crystal & symmetry & system & functional & remark & result \\
\hline
elemental silicon-I & - & As on a lattice site next to an interstitial F atom, Q = +1, S = 1/2, point group ~Cs & DD-PBE0 on HSE06 geometries & this charge is never the stable one; probably depends on the cell's size & net spin on all the As atoms 0.04 electrons; net spin on all the F atoms 0.02 electrons; net spin on all the Si atoms 0.93 electrons \\
zinc-blende GaAs & F-43m & P on Ga's site, charge +1, spin 1/2, about C3v symmetry & HSE06 & - & net spin on all the As atoms 0.74 electrons; net spin on all the Ga atoms 0.18 electrons; net spin on all the P atoms 0.08 electrons \\